B2GP-PLYP-D3(BJ)//ωB97X-D3(BJ) gives gaseous MoH2F2 (name: difluorodihydridomolybdenum) (remark: the singlet is spin-contaminated, so the true gap may differ much; a ground state's spin is unsure) an Eel(S = 0) − Eel(S = 1) of 0.18 eV.
B2GP-PLYP-D3(BJ)//ωB97X-D3(BJ) gives gaseous TiH3⁺ (triplet, rearranged, cation of: titanium trihydride) (remark: the singlet is spin-contaminated, so the true gap is probably about twice this) an Eel(S = 0) − Eel(S = 1) of 0.49 eV.